formula, functional, remark, result
tetragonal SnO₂ (100)/cubic Ge (110) interface, r²SCAN+rVV10, -, work per unit area to separate the interface into two free surfaces 1.56 J/m2; shortest interatomic distance across the interface 1.82 Å; interface dipole 1.07 eV
TiSi₂ (111) (Fddd)/orthorhombic BaNb₂O₆ (001) interface, r²SCAN+rVV10, -, shortest interatomic distance across the interface 1.63 Å; interface dipole 0.61 eV
rutile-type RuO₂ (100)/rhombohedral GaBO₃ (101̄1) interface, r²SCAN+rVV10, -, shortest interatomic distance across the interface 1.79 Å; interface dipole -0.16 eV
MoB₂ (011̄2) with a CuPd (110) overlayer, r²SCAN+rVV10, -, reversible work per unit area to separate the interface into two free surfaces 3.47 J/m2; adhesion energy Wad (capped at twice the metal's surface energy) 3.47 J/m2; Young contact angle θY 39 degrees; interfacial distance 1.71 Å
monoclinic Ta₂O₅ (100) covered by hexagonal TaB₂ (0001), r²SCAN+rVV10 with HSE06 band edges, this method failed a lab check: a barrier's change between two metals on one substrate, n-type barrier height 0.73 eV; p-type barrier height 3.95 eV
monoclinic Ga₄GeO₈ (201̄)/cubic InSb (111)A interface, r²SCAN+rVV10, -, work per unit area to separate the interface into two free surfaces 0.71 J/m2; shortest interatomic distance across the interface 2.23 Å; interface dipole 1.95 eV
amorphous Mg₀.₈Al₀.₂O₁.₁ gate dielectric on GaN, dielectric-dependent PBE0, a learned potential made the glass, theoretical insulator band gap 6.067 eV
ZrTe₂ contact to 1L-ZrSe₃, r²SCAN+rVV10 with HSE06 band edges, "this method failed a lab check: a barrier's change between two contacts, against spectra", n-type barrier height 0.45 eV; p-type barrier height 0.774 eV